## ordered Zr$_{0.5}$Ti$_{0.5}$O$_{2}$ (C2/m), (001) in-plane biaxial strain of -0.5%
rigid-ion Morse (force field) results
mean atomic volume: 12.8 Å3/atom

## CaGe$_{2}$ (P$\bar{3}$m1)
DFT-PBEsol results
formation enthalpy: -0.53 eV per atom

## KAsGeO (R3m)
DFT-PBEsol results
formation enthalpy: -0.34 eV per atom

## PbSnPBi (R3m)
revPBE results
mean atomic volume: 36.3 Å3/atom